First-principles data

monoclinic CoGe in C2/m by PET-OMat-S (machine-learned potential) → enthalpy of formation -0.22 eV per atom